| Crystal | Space group | Case | experiment | Functional | Remark | Result |
|---|---|---|---|---|---|---|
| perovskite LaNiO3 | R-3c | - | density 7.219 g/cm³ (rhombohedral) | r²SCAN | - | mass density 7.24 g/cm^3; energy above the convex hull of competing phases -74 meV per atom; cohesive energy 5.91 eV/atom |
| CrCoSi | P3m1 | - | - | PBEsol | - | largest atomic magnetic moment 1.34 Bohr magnetons; J_s 0.36 T; magnitude of the spin polarization at the Fermi level 100 % |
| AlRuO4 | I41md | - | - | HSE06 | - | calculated VBM–CBM gap 1.48 eV |
| SmPtSn | P-62m | - | - | PBE | - | mass density 11.27 g/cm^3; energy above the convex hull of competing phases -146 meV per atom; density of states at the Fermi level 0.33 per eV per atom |
| K2NiMnCl6 | P4/mbm | - | - | r2SCAN+U+rVV10 | - | magnetization M 0.00 Bohr magnetons per atom |
| Ni4Mn5F18 | P42/mnm | - | - | r2SCAN+U | - | magnetization M 0.00 Bohr magnetons per atom |
| SrRh3Ge2 | Imma | - | - | r²SCAN | - | magnetization M 0.00 Bohr magnetons per atom |
| BeCl2 | Pa-3 | - | - | r2SCAN0 | - | magnetization M 0.00 Bohr magnetons per atom |
| NaCaSiO3(OH) | P21 | - | - | r²SCAN | - | formation energy -2.63 eV/atom |
| K4Na4O(O2)3 | P-6m2 | - | - | r²SCAN | - | magnetization M 0.00 Bohr magnetons per atom |
| Pa6UHf2P | P-6m2 | - | - | the learned potential PET-OMATPES, at its own relaxed structure and not DFT's | - | mean atomic volume of the MLFF-optimized structure 23.45 Å³/atom; E_f (MLIP energies, MLIP-relaxed geometries) -0.174 eV/atom; formation energy with respect to competing phases, with relaxations and energies from the same ML interatomic potential 150 meV per atom |
| BaAlGeH | P3m1 | - | - | HSE06 | - | calculated smallest valence-to-conduction band separation at the same k-point 1.67 eV; mass density 4.62 g/cm^3; energy above the convex hull of competing phases -89 meV per atom |
| SnP2S6 | R3 | - | - | r²SCAN | - | formation energy -0.36 eV/atom |
| Cs2La3YCl14 | Cmcm | - | - | r²SCAN | - | volume 30.0 Å³/atom |
| P14Se6 | P1 | - | - | r2SCAN+D4 | - | mass density 2.98 g/cm^3; energy above the convex hull of competing phases 33 meV per atom |
| La2AlGe2 | P-3m1 | - | - | a learned potential, on a structure that the potential relaxed and DFT didn't | - | V_MLIP (MLIP-relaxed geometry, not DFT-relaxed) 28.19 Å³/atom; MLFF formation energy E_form of the MLFF-optimised structure without DFT re-optimisation -0.432 eV/atom; energy relative to competing phases from a machine-learning potential, on a geometry optimized with the potential but not with DFT 409 meV per atom |
| LiSrP | P63/mmc | - | - | r²SCAN | - | volume 22.2 Å³/atom |
| Sc3SeBr7 | P3m1 | - | - | r2SCAN+rVV10 | - | formation energy -1.94 eV/atom |
| YHfPt2 | Pmmn | - | - | r²SCAN | - | volume 20.4 Å³/atom |
| MgRu2Ga | Fm-3m | - | - | PBE | - | volume 14.4 Å³/atom |
| Rb2Cu3AlF12 | C2 | double counting: fixed, kelvin: 600 | - | PBEsol+DMFT at 600 K with a fixed double counting, paramagnetic | - | DMFT gap in the paramagnetic phase 0.0 eV; largest long-lived local moment along one axis in paramagnetic DMFT 1.4 Bohr magnetons; max. local √⟨m_z²⟩ (DMFT) 1.49 Bohr magnetons |
| ScGaF6 | R-3 | - | - | PBE | - | volume 14.9 Å³/atom |
| BOF | Pca21 | - | - | r²SCAN | - | volume 9.6 Å³/atom |
| ThMnNi4 | F-43m | - | - | r²SCAN | - | largest atomic magnetic moment 4.12 Bohr magnetons; J_s 0.70 T; magnitude of the spin polarization at the Fermi level 37 %; E(lowest non-FM order) − E(FM) 85.5 meV per magnetic atom |
| Ra3Ba2Zr3O11 | P4/mmm | - | - | PBEsol | - | volume 16.5 Å³/atom |
| FrAlHBr3 | Pnma | - | - | r2SCAN+rVV10 | - | magnetization M 0.00 Bohr magnetons per atom |
| Na2W2O7 | C2 | - | Na2W2O7 (Cmce): formation enthalpy -2485 kJ/mol | r2SCAN+U | - | formation energy -2.23 eV/atom |
| P2Cl4 | P-1 | - | - | r2SCAN+D4 | - | mass density 2.02 g/cm^3; energy above the convex hull of competing phases 44 meV per atom |
| Cd2CoWO6 | P21/c | - | - | r2SCAN+U | - | mass density 8.15 g/cm^3; energy above the convex hull of competing phases 26 meV per atom |
| α-UO2(OH)2 | - | - | - | r2SCAN+rVV10 | - | calculated VBM–CBM gap 2.17 eV |
| elpasolite K2LiInF6 | - | - | - | r²SCAN | - | bulk modulus B_0 51 GPa |
| RbUF4 | Pnma | - | - | r²SCAN | the magnetic order is undecided | largest atomic magnetic moment 2.48 Bohr magnetons; J_s 0.00 T; E(lowest non-FM order) − E(FM) -1 meV per magnetic atom |